DFT results

O vacancy near the interface of SiO<sub>2</sub> on Si<sub>0.75</sub>Ge<sub>0.25</sub>(001) strained to Si, 0.9 Å into the Si0.75Ge0.25 from interface 1, total charge 0, reaction: Si-Si + HCl → Si-Cl + H-Si by r²SCAN+rVV10 (remark: one path at one site in one model; an end point may not be fully relaxed; not checked against measurements) => energy of the initial state relative to the neutral site alone and HCl in the gas 0.25 eV, energy of the final state relative to the neutral site alone and HCl in the gas -0.88 eV
near-interface regular Si–O bond, a-HfO<sub>2</sub> on a-SiO<sub>2</sub>, 1.3 Å into the amorphous SiO2 from interface 1, total charge 0, reaction: among the atoms of Si-O + HCl, a step that breaks Cl-H and forms O-H and Si-Cl by HSE06 (remark: one path at one site in one model; not checked against measurements) => energy of the initial state relative to the neutral site alone and HCl in the gas 0.77 eV, energy of the final state relative to the neutral site alone and HCl in the gas 3.23 eV